Calculated properties

We ran r2SCAN+D4 on monoclinic Cl₅V (#12) and found that its volume is 24.4 Å³ per atom.
We ran r2SCAN on Ba4Pa2O9 (C2) (no spin) and found that its volume is 18.3 Å³ per atom.
We ran r2SCAN+rVV10 on Re2TcNi2 (Cmcm) and found that its volume is 12.8 Å³ per atom.
When orthorhombic CsF₄Ni (#55) is calculated with r2SCAN, the volume is 15.4 Å³ per atom.